First-principles data

Q: What does r²SCAN give for orthorhombic GaIn6Mg5 in Immm?
A: The unit-cell parameter a is 4.511 Å, the b-axis lattice constant is 8.891 Å, the unit cell dimension c is 13.51 Å, the D_calc is 5.393 g/cm³, the avg. NN distance r_NN is 3.098 Å and the minimum distance between any two atoms is 3.054 Å.

Q: What does r2SCAN+SOC give for a neutral Ge-on-Se antisite in LaYGeSe in R3m (28-atom cell, from the pure elements) (remark: doubtful: it includes the strain energy of another functional's geometry)?
A: The energy of formation is 3.5 eV.

Task: estimate the r2SCAN+rVV10 result for Bi(Te) (site 3 of 3) in rhombohedral CdSeTe3Zn3 in R3m (1 in every 12 substituted).
Answer: substitutional energy 2.1 eV

Q: What does PBEsol+D3(BJ) give for V(In)^{0} (site 2 of 3) in monoclinic Bi4In5Sn2 in P2/m (33 atoms per supercell, pure elements as reference) (remark: doubtful: it includes the strain energy of another functional's geometry)?
A: The energy of formation is 0.6 eV.